DFT results

compound, symmetry, case, theory, remark, result
"CF3COOH adsorbate on a fluorinated m-HfO2(-111) slab, 18.3 F atoms/nm²", -, molecularly adsorbed at 0.76 per nm², r2SCAN+rVV10, "the surface is metastable, as it has a lower form; a bond of the surface opens", "min. d(O–Hf), adsorbate O to surface Hf 2.24 angstrom; d_min(H···F) for O-H···F hydrogen bonds donated by the adsorbate 1.54 angstrom; largest Δd(C-O) on adsorption -0.051 angstrom; largest Δd(O-H) on adsorption 0.037 angstrom; largest Δd(C-F) on adsorption -0.010 angstrom"
bare Mo(110), -, "surface Mo atom (bonded to 10 Mo, and to O of the adsorbate; level with the adsorbate-free surface's top heavy atom; one of 2 alike) beside intact adsorbed acetone, coverage 0.89 per nm²", r2SCAN on r2SCAN+rVV10 geometries, -, Bader charge on Mo in the ground state 0.21 e; q_Bader(Mo) with the core hole (hole charge included) -0.22 e; initial-state Mo 3d5/2 CLS range over like atoms (max − min) 0.14 eV
beta-Ga2O3, -, "C(O)–H(i), charge -1, at a 3-fold site of O, Cs symmetry, atom: the defect's C, with 1 H and 3 Ga as neighbours", r2SCAN, -, "highest local vibrational mode (LVM) frequency with only this atom allowed to move 977 cm^-1; ν̃_E (intermediate-stiffness axis, all other atoms fixed) 842 cm^-1; lowest principal Einstein frequency of the atom with the rest of the lattice held fixed 694 cm^-1"
α-Al2O3, R-3c, "P on Al's site, net spin 0 μB at charge +2 and 1 μB at charge +1", HSE06, one charge is never the lowest (negative U); such energies were too low in their lab check, vertical photoionization energy for electron emission from charge state +1 5.77 eV; vertical emission energy for recombination of a valence band hole with the defect in charge state +1 2.34 eV
"bare cubic TaN(100), distorted", -, "O atom (bonded to N, and to Ta of the surface) of intact adsorbed N2O, coverage 0.65 per nm²", RPBE ΔSCF on r2SCAN+rVV10 geometries, "not checked against measurements; the thin slab distorts; the surface is metastable, as it has a lower form; the slab is probably too thin, so it may be 0.4 eV off; at best metastable, as a reacted form is lower", "O 1s BE shift (after adding the work function of the surface without adsorbates, reference: O attached to N in N2O vapor) -7.63 eV"
gas-phase dissociative ionization e⁻ + AsH2(SiMe3) → AsH2⁺ + SiMe3 + 2 e⁻, -, -, PBE0-D3(BJ)//ωB97X-D3(BJ), not checked against measurements, "E_th (thermochemical, 0 K) 12.40 eV"
clean RuAl(110) surface, -, "surface Al atom (bonded to 6 Ru and 2 Al, and to O of the adsorbate; 0.1 Å above the adsorbate-free surface's top heavy atom) beside intact adsorbed hexafluoroacetylacetone (enol), surface coverage 1.00 nm⁻²", r2SCAN ΔSCF on r2SCAN+rVV10 geometries, "its lab check passed, but had no case like this; its calibration, in a metal, may not carry over", Al 2p3/2 core-electron binding energy (CEBE) from E_F on a scale anchored to one measured line 72.36 eV
oxygen-deficient Al-doped rutile TiO2 (2 Ti-site Al and 1 O vacancy in 16 f.u.), -, "lowest arrangement found, (110) film at -2% biaxial strain, space group Fmm2", r2SCAN+rVV10, not checked against measurements; the rutile cell can't hold a distortion that may lower it; for one orientation of the dopants, strain energy relative to the unstrained cell 42.5 meV per formula unit; average in-plane stress σ_avg (> 0 for tension) -11.2 GPa
"silanol-terminated SiO2 (α-cristobalite, (101) face) with 4.9 single ≡Si–OH sites per nm²", -, "C atom (in a molecule with no bond to the surface; bonded to 3 H and C; one of 3 alike) of intact adsorbed NEt3, surface coverage 0.61 nm⁻²", HSE06 ΔSCF on r2SCAN+rVV10 geometries, "its lab check passed, but had no case like this", "C 1s core ionization energy (relative to the vacuum level of the surface with no adsorbate, calibrated using one experimental peak) 290.40 eV"
gas-phase ion-pair formation e⁻ + ZrCp(NH2) → ZrCp⁺ + NH2⁻ + e⁻, -, -, PBE0-D3(BJ)//ωB97X-D3(BJ), not checked against measurements, "E_th (thermochemical, 0 K) 9.16 eV"
Ir, "Fm-3m, no. 225", S substituting for Ir at the unstable stacking fault for 1/6[11-2] slip on (111), r2SCAN, not checked against measurements; a lower structure may be missing, "ΔE_seg (site adjacent to the fault plane, nearest position, negative = segregation favored) -0.594 eV; change in fault energy per 1% of sites, estimated for a dilute random solid solution -43.9 mJ/m²"
Zn at the (10-12)[1-210] symmetric tilt grain boundary in hcp Ru, -, "substituting for Ru, 5.84 solute atoms per nm²", r2SCAN + Landauer transport, this method missed its lab check on pure metals' clean boundaries; may not be converged, impurity-induced excess boundary resistance (resistance × area) 0.175 fΩ m²; Sharvin-corrected specific resistance 0.719 fΩ m²; electron reflection coefficient R (mean) 55.6 %; areal Landauer conductance 0.7735 ×10¹⁵ S/m²